Calculated properties

Pt3Ga in I4/mcm by r2SCAN, from the optical spectrum -> Drude plasma frequency 4.05 eV
neodymium oxybromide in P4/nmm by r2SCAN+D4 -> frequency of the lowest-lying optic mode at the zone centre 88 1/cm, maximum zone-center phonon frequency with LO-TO splitting 553 1/cm, lowest principal static relative permittivity 9.17
Na2AgBi2 in Amm2 by r2SCAN -> total magnetic moment per atom 0.00 μB/atom
TlSr2BiS4 in Cmmm by r2SCAN+rVV10 -> conduction-band density of states effective mass 0.26 m₀, electron effective mass in the lightest direction 0.14 m₀, largest principal value of the conduction-band effective mass tensor 0.96 m₀, interband spacing to the next-higher band at the electron band edge 0.67 eV, hole density-of-states effective mass 0.19 m₀, minimum eigenvalue of the hole effective-mass tensor 0.16 m₀
LaIr3Ga2 in Cmmm by r2SCAN -> total magnetic moment per atom 0.00 μB/atom
rock-salt tin arsenide in Fm-3m by r2SCAN -> formation energy per atom -0.05 eV atom⁻¹
Zr2B2S in P-6m2 by r2SCAN+rVV10 -> theoretical density 6.00 g/cm^3, decomposition energy ΔEd (compound minus competing phases) 26 meV atom⁻¹, cohesive energy of the solid 6.92 eV atom⁻¹, electronic DOS g(EF) 0.13 per eV per atom
Be(OH)F in Pna21, gap: G0W0 by the Bethe-Salpeter equation (on r2SCAN's bands) -> S1 exciton binding energy (BSE) 1.611 eV, splitting between the lowest singlet and the lowest bright exciton 10 meV, energy of the first non-dark singlet exciton relative to the lowest singlet 10 meV, first bright exciton's total oscillator strength 2.21 per nm³, oscillator strength of the first bright exciton along its strongest polarization direction 6.6 per nm³, singlet–triplet exchange splitting of the lowest exciton 373.5 meV
LaBr3(ClO2)2 in P-1 by r2SCAN+rVV10 -> theoretical density 4.07 g/cm^3, decomposition energy ΔEd (compound minus competing phases) 265 meV atom⁻¹, cohesive energy of the solid 3.14 eV atom⁻¹
LuSF in P4/nmm by HSE06 -> calculated bandgap 2.35 eV
Li2CeBr2Cl4 in C2/m by HSE06 -> calculated direct gap Eg^dir 2.33 eV
CsZnSb2 in P21/c, temperature: 300 by Boltzmann equation in PET-MAD, on a structure that the potential relaxed and DFT didn't -> average lattice thermal conductivity at 300 K from the Boltzmann transport equation with a machine-learned potential 0.33 W m-1 K-1, lattice thermal conductivity (LTC) along the highest-LTC direction, MLFF-based BTE, 300 K 0.43 W m-1 K-1, smallest eigenvalue of κ_lat (ML potential, phonon BTE, T = 300 K) 0.19 W m-1 K-1, κph anisotropy ratio (max/min, 300 K, MLFF + BTE) 2.21, average lattice thermal conductivity without isotope scattering at 300 K from the Boltzmann transport equation with a machine-learned interatomic potential 0.33 W m-1 K-1, average fractional linewidth Γ/ω at T = 300 K from the phonon BTE with an ML potential 4.1 %